DFT results

PBEsol predicts that monoclinic Mo2Cr2C3 in #12 has a volume of 10.3 Å³/atom.